compound	space group	case	functional	remark	formation energy per atom [eV atom⁻¹]
GeTeSe	P-3m1, no. 164	-	LDA	doubtful: it includes the strain energy of another functional's geometry	-0.04
ScCuS2	R-3m	-	HSE06	-	-1.44
In2Pb2O5	Immm, no. 71	-	PBEsol	-	-0.95
Se7O6F30	R-3, no. 148	-	r²SCAN	doubtful: it includes the strain energy of another functional's geometry	-1.46
LiRbCs4O2Se	P4/mmm, no. 123	-	r²SCAN	-	-1.28
KAgH3	I4/mmm	-	PBEsol	-	-0.05
CrAsS2	C2/m, no. 12	-	HSE06	-	-0.46
Lu2Si2Se7	C2/m, no. 12	-	HSE06	-	-1.00
MgHgZnTe3	Imm2	-	SevenNet-l3i5+D3(BJ) (machine-learned potential)	-	-0.43
ordered HfS1.2Te0.8	P3m1, no. 156	-	mBEEF	doubtful: it includes the strain energy of another functional's geometry	-1.36
TiPt2S4Te2	C2/m	-	LDA	doubtful: it includes the strain energy of another functional's geometry	-0.59
LaPtGe2Si	I4mm	-	PBEsol	-	-0.84
Ca2MgSbBi	Cmc21, no. 36	-	GAM	-	-0.36
CoMnN2	I-42d, no. 122	-	PET-OMat-S (machine-learned potential)	-	-0.25
CoNiGeSi3	R3m	-	rVV10	doubtful: it includes the strain energy of another functional's geometry	-0.21
K2Se5	C2/m, no. 12	-	AM05	doubtful: it includes the strain energy of another functional's geometry	-0.58
Mo2HfSe2Te4	P3m1, no. 156	-	r²SCAN+rVV10	-	-0.64
SnAsTe3	P21/m, no. 11	-	TPSS	doubtful: it includes the strain energy of another functional's geometry	-0.10
Cs2H2SSe	P-1	P-1 order with 0% unlike pairs	PET-OMAD-S (machine-learned potential)	doubtful: a label or description may not fit the structure that was computed	-0.77
Zn5FeZr6	Immm, no. 71	-	LDA	doubtful: it includes the strain energy of another functional's geometry	-0.28
ZrLa2CaO6	R-3, no. 148	-	HSE06	-	-3.51
ordered BaSe0.8Te0.2	I4/m, no. 87	-	PET-OMAD-S+D3(BJ) (machine-learned potential)	-	-1.98
CsBrF2	R-3m, no. 166	-	PET-MAD-S 1.6 (machine-learned potential)	-	-1.97
ZrMgSe2	P63/mmc, no. 194	-	MACE-MPA-0+D3(BJ) (machine-learned potential)	-	-1.30